Calculated properties

gas-phase reaction SnHEt3 → SnEt3 + H
functional: ωB97M-V//PBE0-D3(BJ)
ΔH_diss(298 K) of the bond: 316.8 kJ/mol
free energy change ΔG for the reaction at 298 K, 1 bar: 284 kJ/mol
free energy change ΔG for the reaction at 500 K, 1 bar: 262 kJ/mol
free energy change ΔG for the reaction at 700 K, 1 bar: 238 kJ/mol

the reaction CH3CHCH2* → CH3CHCH* + H* on Co/Si-terminated CoSi(100)
functional: optB88-vdW//rev-vdW-DF2
remark: the same calculation in rev-vdW-DF2 missed its lab check
Ea from the adsorbed reactant: 1.07 eV
transition-state level on the energy profile, with the gas-phase reactant as zero: -0.22 eV

amorphous SiO2 with 4.1 OH per nm², etch step (*O)2Si(OH)2 + H2O(g) + H2O(g) → (*O)Si(OH)3 + *OH + H2O(g) (H2O breaking the Si-O back bond, with a second H2O as the proton's relay; once the site has reacted with 1 H2O), at the Si that starts bonded to O at 1.61, O at 1.63, O at 1.63 and O at 1.63 Å, whose 1.63 Å bond breaks, 1.45 nm² cell
functional: transition-state theory on RPBE//r²SCAN+rVV10
remark: r2SCAN+rVV10 missed its lab check on barriers; a barrierless path may exist; one patch of a glass that a learned potential made; one site of one small amorphous model; the surface is metastable, as it has a lower form
log₁₀ of the surface reaction rate constant k (s⁻¹) from the adsorbed state at 25 °C: -16.3
log₁₀ of the surface reaction rate constant k (s⁻¹) from the adsorbed state at 250 °C: -4.0
log₁₀ of the surface reaction rate constant k (s⁻¹) from the adsorbed state at 600 °C: 2.5

Cl at the Σ5 CSL twist boundary on the (001) plane of fcc Cu, solute coverage of 1.56 nm⁻²
functional: RPBE
remark: the same calculation in r2SCAN missed its lab check
minimum segregation energy over all sites, relative to the most stable bulk Cu site (negative if bound): -0.76 eV